{"compound": "CoTeI", "space_group": "P21/m", "system": "sheet, 1 layer", "method": "LDA", "ionization potential (IP) [eV]": 5.08}
{"compound": "Pb3SnS4 (010) surface", "space_group": "P21/m, monoclinic", "system": "slab thickness = 8.3 Å", "method": "r2SCAN", "ionization potential (IP) [eV]": 4.78}
{"compound": "SrTiN2", "system": "(100) film, about 10 Å thick, with Hf for the outermost Ti", "method": "HISS+SOC", "ionization potential (IP) [eV]": 3.69}
{"compound": "Fr2ScAgCl6 (110) surface", "space_group": "Fm-3m, cubic", "system": "slab thickness = 14.7 Å", "method": "HISS+SOC", "ionization potential (IP) [eV]": 8.24}
{"compound": "RbSrCl2Br (101) surface", "space_group": "P4/mbm, tetragonal", "system": "slab thickness = 9.4 Å", "method": "rev-vdW-DF2", "ionization potential (IP) [eV]": 6.77}
{"compound": "Nowotny–Juza LiZnAs (110) surface", "system": "slab thickness = 16.6 Å", "method": "HISS+SOC", "ionization potential (IP) [eV]": 4.54}
{"compound": "Cu2HgIn2S5", "space_group": "Cm", "system": "(010) surface, 7.9 Å film", "method": "r2SCAN", "ionization potential (IP) [eV]": 5.20}
{"compound": "AuGaSe2 (010) surface", "space_group": "Pna21, orthorhombic", "system": "slab thickness = 8.5 Å", "method": "HSE06", "ionization potential (IP) [eV]": 6.10}
{"compound": "SrGe2I6", "system": "ultrathin sheet", "method": "HSE12s", "ionization potential (IP) [eV]": 6.53}
{"compound": "Na2LiPSe4 (100) surface", "space_group": "I-4, tetragonal", "system": "slab thickness = 7.1 Å", "method": "AM05", "ionization potential (IP) [eV]": 5.48}
{"compound": "BaCrO4 (100) surface", "space_group": "Pnma, orthorhombic", "system": "slab thickness = 13.5 Å", "method": "HSEsol", "ionization potential (IP) [eV]": 6.71}
{"compound": "Ga6Te5Se", "space_group": "Cm, monoclinic", "system": "ultrathin sheet, 1-layer", "method": "r2SCAN+D3(BJ)", "remark": "doubtful", "ionization potential (IP) [eV]": 5.25}
{"compound": "GaAl4P4As", "space_group": "Imm2", "system": "(100) surface, 7.8 Å film", "method": "PBEsol", "ionization potential (IP) [eV]": 5.60}
{"compound": "GaBP2", "space_group": "P3m1", "system": "(11-20) surface, 8.7 Å film", "method": "r2SCAN", "ionization potential (IP) [eV]": 5.38}
{"compound": "KICl2", "space_group": "C2/c", "system": "(001) surface, 8.7 Å film", "method": "r2SCAN+D3(BJ)-ATM+SOC", "ionization potential (IP) [eV]": 6.61}
{"compound": "Ba2AuP (110) surface", "space_group": "Fm-3m, cubic", "system": "slab thickness = 16.5 Å", "method": "r2SCAN+D3(BJ)-ATM+SOC", "ionization potential (IP) [eV]": 2.97}
{"compound": "KLi2LuSb2", "space_group": "P-3m1", "system": "(11-20) surface, 4.6 Å film", "method": "PBEsol", "ionization potential (IP) [eV]": 3.55}
{"compound": "Cd5S4Se (100) surface", "space_group": "I-4, tetragonal", "system": "slab thickness = 18.6 Å", "method": "HISS+SOC", "ionization potential (IP) [eV]": 6.76}
{"compound": "Cd2HgSSe2", "space_group": "I-4m2", "system": "(100) surface, 8.5 Å film", "method": "HSE06", "ionization potential (IP) [eV]": 6.10}
{"compound": "TlGeF2Br", "space_group": "P21/m", "system": "sheet, 3 layers", "method": "r2SCAN+rVV10", "ionization potential (IP) [eV]": 6.09}
{"compound": "AsSBr", "space_group": "P21/m", "system": "sheet, 2 layers", "method": "r2SCAN+D3(BJ)-ATM", "ionization potential (IP) [eV]": 6.41}
{"compound": "Sb2STe2", "space_group": "Pm, monoclinic", "system": "ultrathin sheet, 2 monolayers", "method": "r2SCAN+rVV10", "remark": "doubtful", "ionization potential (IP) [eV]": 5.34}
{"compound": "SrV3O8 (110) surface", "space_group": "C2/m, monoclinic", "system": "slab thickness = 9.3 Å", "method": "r2SCAN", "ionization potential (IP) [eV]": 5.57}
{"compound": "Ba2SrWO6 (010) surface", "space_group": "C2/m, monoclinic", "system": "slab thickness = 6.0 Å", "method": "r2SCAN+D3(BJ)-ATM", "ionization potential (IP) [eV]": 4.58}